First-principles data

r2SCAN-L predicts that Al₂MoO₆ (P4₂/mnm, no. 136) has an electron band mass of 1.04 m_e.
DFT-r2SCAN predicts that a neutral vacant zirconium site in ordered Hf₀.₅Zr₀.₅N (P-6m2, no. 187) (48-atom cell) has a density of electronic states g(E) within roughly 0.4 eV on either side of the Fermi level of 0.246 states/eV per atom.